With PBEsol (partly with r2SCAN force constants) + T-matrix and Boltzmann transport, we obtain for the Si interstitial (Si<sub>i</sub>) in gallium arsenide (q = +2, n<sub>def</sub> = 1 × 10²⁰ cm⁻³, no scattering by free carriers) (remark: the same calculation in r2SCAN missed its lab check on dopants that give free carriers; the defect's scattering is probably a little low; from a small supercell, whose images affect the defect strongly) a ⟨τ<sub>ph</sub>-def⁻¹⟩ at 0.5 THz of 0.015 ns⁻¹, a ⟨τ<sub>ph</sub>-def⁻¹⟩ at 1 THz of 0.34 ns⁻¹, a ⟨τ<sub>ph</sub>-def⁻¹⟩ at 1.5 THz of 6.4 ns⁻¹, a ⟨τ<sub>ph</sub>-def⁻¹⟩ at 2 THz of 42 ns⁻¹, a ⟨τ<sub>ph</sub>-def⁻¹⟩ at 3 THz of 73 ns⁻¹ and a ⟨τ<sub>ph</sub>-def⁻¹⟩ at 4 THz of 230 ns⁻¹.
Calculations on an inhibitor layer of butanal (bound by butanal + H* → C4H9O*) on m-ZrO<sub>2</sub>(-111) hydroxylated with 4.5 bridging OH nm⁻² (1.33 nm² surface unit cell) with optB88-vdW//r2SCAN+rVV10 (remark: r2SCAN+rVV10 missed its lab check on layers' densities and losses) yield a reaction energy per added molecule from 0 to 0.8 per nm² of -1.41 eV, a reaction energy per added molecule from 0.8 to 1.5 per nm² of -1.44 eV, a reaction energy per added molecule from 1.5 to 2.3 per nm² of -1.44 eV, a reaction energy per added molecule from 2.3 to 3 per nm² of -1.35 eV and a reaction energy per added molecule from 3 to 3.8 per nm² of -0.64 eV.
With CCSD(T)//ωB97X-D3(BJ), we obtain for the gas-phase dissociative electron attachment e⁻ + Nb(OMe)2 → Nb(OMe) + OCH3⁻ (remark: not checked against measurements) a thermodynamic threshold (T = 0 K) of 3.85 eV.
With r2SCAN+rVV10, we obtain for the reaction SiH4 → SiH3* + H* on clean silicon (100) surface with p(2×2) ordering of buckled dimers (1.18 nm² surface unit cell) (remark: not checked against measurements) a final-state energy with products adsorbed, relative to reactants at infinite separation of -2.23 eV.
Calculations on reacted XeF2 (split into CH3FXe (with CH3 from the slab, with no bond to the surface) and F (on Si)) on α-cristobalite SiO2(101) with 4.9 Si-CH3 per nm² (coverage 0.61 per nm²) with r2SCAN on r2SCAN+rVV10 geometries (remark: other products may be lower) yield a vacuum-level shift upon adsorption (vs. the adsorbate-free surface) of 0.29 eV.
With CCSD(T)//ωB97X-D3(BJ), we obtain for the reaction Ca(OH)<sub>2</sub>(g) + e⁻ → Ca(OH)⁺(g) + OH(g) + 2e⁻ (remark: not checked against measurements) a thermodynamic threshold (T = 0 K) of 10.26 eV.
With rev-vdW-DF2, we obtain for one S atom filling a single Al vacancy 2.5 Å beneath the Al/Sc-terminated (111) facet of Al<sub>3</sub>Sc a height h of S above the top atoms of the bare surface of -2.55 angstrom, an off-site relaxation distance of sulfur of 0.13 angstrom, a S–Sc nearest-neighbour distance of 2.58 angstrom, a S–Al nearest-neighbour distance of 2.88 angstrom, a QTAIM charge of S of -1.36 e and a maximum relaxation distance of any host atom of 0.36 angstrom.
Calculations on an N atom (in C8H25N4Sn; bonded to 2 C and Sn; one of 2 alike) of reacted Sn(NMe2)4 (turned into C8H25N4Sn (with H from the slab, on Ga and O)) on amorphous InGaZnO<sub>4</sub> surface with OH at an areal density of 6.9 nm⁻² (adsorbed at a surface density of 0.86 × 10¹⁴ per cm²) with r2SCAN ΔSCF on r2SCAN+rVV10 geometries (remark: not checked against measurements; one small patch, and a learned potential made the glass; the surface is metastable, as it has a lower form; other products may be lower) yield a XPS chemical shift of N 1s relative to nitrogen bonded to 2 C and Sn in gaseous tetrakis(dimethylamino)tin of -0.09 eV, a N 1s core-level shift in the initial-state approximation, referenced to N bonded to 2 C and Sn in gaseous tetrakis(dimethylamino)tin of 0.68 eV and a final-state (screening) part of the N 1s shift (relative to N bonded to 2 C and Sn in gaseous Sn(NMe2)4) of -0.77 eV.
With r2SCAN-D4//ωB97X-D3(BJ), we obtain for the unimolecular gas-phase decomposition of Mo(CO)₅(N₂) to Mo(CO)₅ + N₂ (remark: not checked against measurements) an energy required to break the bond at T = 0 K of 0.92 eV.
With scalar-relativistic Hartree-Fock, we obtain for an isolated pair of neutral Ru and Hg atoms (lowest electronic state found, relative to the separate atoms) (remark: not checked against measurements) a pair interaction energy at an interatomic distance of 0.4 Å of 7960.0 eV, a pair interaction energy at an interatomic distance of 0.45 Å of 5540.2 eV, a pair interaction energy at an interatomic distance of 0.5 Å of 3962.2 eV, a pair interaction energy at an interatomic distance of 0.6 Å of 2182.4 eV, a pair interaction energy at an interatomic distance of 0.7 Å of 1265.6 eV and a pair interaction energy at an interatomic distance of 0.8 Å of 745.0 eV.
Calculations on an In atom (bonded to 5 O; to 6 O without the defect; 3.85 Å from the defect) at an O vacancy holding one H (charge -1; as H on metal; the missing O was bonded to 1 In, 1 Ga and 2 Zn; nearest metals Zn at 1.9 Å, Zn at 1.9 Å, In at 2.5 Å, Ga at 2.9 Å and In at 3.4 Å) in amorphous In-Ga-Zn-O (In:Ga:Zn = 1:1:2) with LAK on r2SCAN geometries (remark: such values missed their lab check, which had only other elements; a learned potential made the glass; it may ionize in a larger cell; metals trap two of the electrons, and in HSE06 such forms are almost never as stable as charge +1; includes a lasting rearrangement of the glass) yield a ¹¹⁵In C_Q of -235 MHz.
Calculations on the aqueous cleavage of the Si-O bond of Si(CH3)3-OSi(OH)3 (a cluster model of a silylated oxide or low-k film) by H2O2 (keeping its O-O bond) (3 further explicit waters, etchant at 1 mol/L, associative path) with PBE0-D3(BJ)/SMD//B3LYP-D4 (remark: this method missed its lab check; the change with temperature is unreliable) yield a base-10 logarithm of the per-bond Eyring rate in s⁻¹ at 80 °C and an etchant concentration of 1 mol L⁻¹ of -9.3.
Calculations on the gas-phase reaction cyclo[CH2CHCHCH2CHCHCHCH] → cyclo[CH2CHCHCHCHCHCHCH] + H with a collision-limit estimate on PBE0-D3(BJ) with Lindemann falloff (remark: not checked against measurements) yield a log10(k<sub>max</sub> / s⁻¹) at 300 °C in 100 Pa N<sub>2</sub>, with k<sub>max</sub> an upper bound on the rate constant of -9.3.
With optB88-vdW//rev-vdW-DF2, we obtain for the cyclo-C(CH<sub>2</sub>CH<sub>3</sub>)CH<sub>2</sub>CH<sub>2</sub>CH<sub>2</sub>CH adsorption structure on NiAl(110) with Al/Ni surface termination (remark: the same calculation in rev-vdW-DF2 missed its lab check on binding energies) a harmonic-oscillator adsorption free energy at 10 Pa, 200 °C of 0.44 eV, a harmonic-oscillator adsorption free energy at 10 Pa, 300 °C of 0.69 eV and a harmonic-oscillator adsorption free energy at 10 Pa, 400 °C of 0.94 eV.
Calculations on an atomic bromine overlayer on the Si/Ti-terminated (131) surface of C54-phase TiSi<sub>2</sub> (a < b < c setting) (1.11 nm² surface supercell) with rev-vdW-DF2 (remark: not checked against measurements) yield an average formation energy per adsorbate with respect to Br<sub>2</sub> gas, 8.1 adsorbates/nm² of -1.83 eV and an average formation energy per adsorbate with respect to Br<sub>2</sub> gas, 9.0 adsorbates/nm² of -1.65 eV.
Calculations on a C atom (in C5H5; bonded to H and 2 C, and to Pt of the surface; one of 5 alike) of the adsorbed product of the step RuCp2 → Ru(C5H5)* + C5H5* on Pt(111) (clean surface) (adsorbed at a surface density of 0.94 × 10¹⁴ per cm²) with r2SCAN ΔSCF on r2SCAN+rVV10 geometries (remark: its lab check passed, but had no case like this; the program warned about the relaxation's electronic state; the product may have lower forms) yield a C 1s binding energy (referenced to the Fermi level, calibrated to one measured line) of 284.35 eV.
With ωB97M-V//r2SCAN+rVV10, we obtain for the reaction In (adatom) + Al (top layer) → In (top layer) + Al (adatom) (incorporation of an adatom) on clean (10-10) surface of AlN (surface cell area 1.23 nm²) (remark: not checked against measurements; includes a rearrangement of the surface) an energy of incorporation, negative when favorable of 2.35 eV.
Calculations on an isolated pair of neutral Li and Kr atoms (lowest electronic state found) with scalar-relativistic r2SCAN yield a HOMO eigenvalue at an interatomic distance of 1.4 Å of -2.79 eV, a HOMO eigenvalue at an interatomic distance of 1.5 Å of -2.73 eV, a HOMO eigenvalue at an interatomic distance of 1.6 Å of -2.69 eV, a HOMO eigenvalue at an interatomic distance of 1.8 Å of -2.65 eV, a HOMO eigenvalue at an interatomic distance of 2 Å of -2.65 eV and a HOMO eigenvalue at an interatomic distance of 2.2 Å of -2.69 eV.
With ωB97M-V without VV10//ωB97X-D3(BJ), we obtain for gaseous MgH(OEt) (name: ethoxohydridomagnesium) a molecular dipole moment of 0.18 D.
With r2SCAN + harmonic transition-state theory, we obtain for a regular O atom near the interface of amorphous HfO2 on amorphous InGaZnO4 (4.1 Å into the amorphous InGaZnO4 from interface 2, total charge +1, reaction: O-H → H on another O, sought towards the channel's middle) (remark: one path at one site in one model; only H's modes are counted, with one too many at the saddle; no tunnelling; not checked against measurements) a k<sub>H</sub>/k<sub>D</sub> for the forward reaction at 125 °C of 1.8 and a k<sub>H</sub>/k<sub>D</sub> for the forward reaction at 400 °C of 1.4.
Calculations on the F–N complex (F<sub>O</sub>–N<sub>O</sub>) in sinoite (disilicon dinitride oxide) (charge 0, Cs symmetry, local vibrational mode: the highest of 2, an asymmetric Si-N-Si stretch) with r2SCAN (remark: its lab check passed, but had no case like this) yield a harmonic wavenumber of 1326 cm-1 and a harmonic vibrational frequency with the defect's ¹⁴N replaced by ¹⁵N of 1292 cm-1.
Calculations on a C atom (bonded to 3 H and In, and to Hf of the surface) of intact adsorbed InMe3 on hydroxylated monoclinic HfO2(-111), with 2.3 terminal OH and 2.3 bridging OH per nm² (coverage 0.76 per nm²) with PBEsol ΔSCF on r2SCAN+rVV10 geometries (remark: its lab check passed, but had no case like this) yield an E<sub>B</sub>(C 1s) (adsorbate-free surface E<sub>vac</sub> = 0, calibrated to one experimental line) of 288.53 eV.
With harmonic transition-state theory on rev-vdW-DF2, we obtain for scission of chemisorbed CH<sub>3</sub>C(C)O into adsorbed CH<sub>3</sub>CC and adsorbed O on CsCl-type RuSi(110) with Ru/Si termination (remark: this method missed its lab check on barriers; the barrier may be far too high, as the path may not begin at the reactant's lowest pose) a base-10 logarithm of the forward reaction rate constant in s⁻¹ at 200 °C of 5.3, a base-10 logarithm of the forward reaction rate constant in s⁻¹ at 300 °C of 6.7, a base-10 logarithm of the forward reaction rate constant in s⁻¹ at 400 °C of 7.7 and a log10(k<sub>rev</sub>/s⁻¹) at 300 °C, per site at unit coverages of 5.6.
With LAK on r2SCAN geometries, we obtain for β-Ga2O3 (C2/m) with Br on 2.78% of the O sites (1.6×10²¹ cm⁻³) (periodic array of neutral dopants, site beside 3 Ga (1 of them tetrahedral), at the undoped r2SCAN lattice, no spin-orbit coupling) (remark: not checked against measurements; forms that distort the whole host were lower) a Fermi energy above the conduction band edge for jellium doping of the pure host to the same electron density of 1.343 eV.